Compound; Symmetry; Theory; net spin moment [μB per atom]
PdTiTe4; P2/m, #10; r²SCAN+rVV10; 0.03
HgNp2Br8; C2/m, #12; r²SCAN+rVV10; 0.00